First-principles data

1. amorphous Al3O3N, reaction Al-N + H2O → Al-OH + H-N of one molecule with one Al-N bond, at one 1.87 Å bond picked for a low transition state, with the attacked Al bonded to 3 O and 1 N, and the leaving N to 4 Al at angles of 87°, 116° and 129° to the bond, in the product: r2SCAN+rVV10 (remark: a learned potential made the glass; other bonds change too; the attacked bond doesn't fully break) q_Bader(attacked Al) 2.48 e, Bader charge on the leaving N atom -2.00 e, Bader charge q of the O from the incoming molecule -1.48 e, AIM charge on the hydrogen atom being transferred 0.38 e
2. reaction [CoF2(H2O)4]⁺(aq) ⇌ [CoF2(OH)(H2O)3](aq) + H⁺(aq): ωB97M-V/SMD//B3LYP-D4 with 12 explicit outer waters (remark: this method missed its lab check; the method's mean absolute error on like measurements is 1.6 log units) dissociation constant (pKa, 25 °C) 3.1, ΔrG⦵(25 °C) 17.9 kJ/mol